DFT results

formula  space group  functional  remark  result
C10H10MnN8O6  #2  r2SCAN+rVV10 shifted to the HSE06 gap  -  long-wavelength refractive index 1.72; ion-clamped dielectric constant 2.95; index of refraction n for 589 nm light 1.75; double refraction at long wavelengths 0.456; birefringence at 589 nm 0.494; νd 34
CrMn6P4  P-6m2  r2SCAN meta-GGA  -  net magnetization 1.68 μB/atom
CuNiMn4Se8  #216  r2SCAN meta-GGA  -  plasma frequency ωp 2.22 eV; RMS Fermi velocity 2.70 ×10⁵ m/s; product of resistivity and mean free path 33.0 ×10⁻¹⁶ Ω m²; spin polarization of the current 99 %
Sc2AgGa2  #127  r2SCAN meta-GGA  -  reflectivity (450 nm) 46 %; reflectivity (550 nm) 50 %; reflectivity (633 nm) 48 %; reflectivity (650 nm) 49 %
Ti4Cr4Si7  #139  r2SCAN meta-GGA  -  average volume of titanium atoms by Bader partitioning 10.5 Å³; average volume of chromium atoms by Bader partitioning 10.9 Å³; average volume of silicon atoms by Bader partitioning 17.3 Å³
Pd3In2Se2  R-3m  r2SCAN meta-GGA  -  C_abs/V of a small sphere in water (400–700 nm) 19 μm²/μm³; C_abs/V of a small sphere in water (700–1350 nm) 8.1 μm²/μm³
Ag3Au3In  #176  r2SCAN meta-GGA  -  bulk elastic modulus 117 GPa
CaMg5Rh2  Immm  r2SCAN meta-GGA  -  C_abs/V of a small sphere in water (400–700 nm) 25 μm²/μm³; C_abs/V of a small sphere in water (700–1350 nm) 4.5 μm²/μm³
MnNi3  P63/mmc  r2SCAN meta-GGA  metallic, and in good metals electrons carry most of the heat  Pugh ratio (K/G) 2.26; longitudinal sound velocity 5.85 km/s; transverse elastic wave velocity vt 3.09 km/s; average acoustic velocity 3.45 km/s; θD 459 K; minimum lattice thermal conductivity κ_min 1.3 W m-1 K-1
hilgardite-4M (Ca2B5O9Cl·H2O)  -  r2SCAN meta-GGA  -  H–O nearest-neighbor distance 0.96 Å; B–O nearest-neighbor distance 1.35 Å; H–Cl nearest-neighbor distance 2.27 Å; Ca–O nearest-neighbor distance 2.37 Å
BaRhSb  #198  r2SCAN+rVV10  -  mean Bader charge on barium atoms 1.27 e; mean Bader charge on rhodium atoms -0.96 e; mean Bader charge on antimony atoms -0.31 e
BaPtCuIn5  #44  r2SCAN meta-GGA  -  shear modulus of elasticity 31.7 GPa; Young's modulus 81.3 GPa; transverse contraction ratio 0.28; theoretical density 8.36 g/cm^3; modulus of hydrostatic compression 61.2 GPa; elastic anisotropy (universal index) 0.18
YBi2NiO6  #146  r2SCAN+U  -  highest spin moment in any atom-centred sphere 1.74 Bohr magnetons
CsB5O8  #14  r2SCAN meta-GGA  -  average volume of cesium atoms by Bader partitioning 35.4 Å³; average volume of boron atoms by Bader partitioning 1.5 Å³; average volume of oxygen atoms by Bader partitioning 16.6 Å³
Nd2CoMnO6  P21/c  r2SCAN+U  -  bulk elastic modulus 174 GPa
Ba2AlBi2  #72  r2SCAN+rVV10  -  bare conduction-electron plasma energy Ep 2.18 eV; lowest principal unscreened plasma frequency 1.81 eV; energy of the lowest-lying plasmon 9.73 eV; solar-weighted absorptance of an optically thick sample 63 %; T_vis of a 10 nm film 38 %; hyperbolic bandwidth 0.00 eV
SnB5O7F3  #36  r2SCAN shifted to the HSE06 gap  -  long-wavelength refractive index 1.65; ion-clamped dielectric constant 2.72; index of refraction n for 589 nm light 1.67; double refraction at long wavelengths 0.084; birefringence at 589 nm 0.088; νd 46
SrPdGa2Si  #44  r2SCAN meta-GGA  -  plasma frequency ωp 4.89 eV; RMS Fermi velocity 7.92 ×10⁵ m/s; product of resistivity and mean free path 16.6 ×10⁻¹⁶ Ω m²; ωp,min 4.65 eV; maximum plasma frequency 5.05 eV; ρλ product along the best axis 15.4 ×10⁻¹⁶ Ω m²
Rb2GdGaSi4O12  #15  HSE06 hybrid DFT  -  computed Eg (direct) 5.90 eV
CrTi2Se4  #12  HSE06 hybrid DFT  -  computed electronic band gap 0.00 eV
Cs2RbRuO4  #5  r2SCAN meta-GGA  -  hole mass along the a-axis 6.3 m0; mh* (⊥ ab plane) 27 m0; hole effective mass along the b axis 42 m0
NaUO2F2  #14  r2SCAN+U  -  electron effective mass along c 3.0 m0
Cs2ReF7  #15  r2SCAN shifted to the HSE06 gap  -  long-wavelength refractive index 1.56; ion-clamped dielectric constant 2.44; index of refraction n for 589 nm light 1.58; double refraction at long wavelengths 0.032; birefringence at 589 nm 0.034; νd 65
Ra3Mg2As4  #12  r2SCAN+rVV10  -  ε2^inter(3 eV) 9.7; ε2^inter(5 eV) 8.6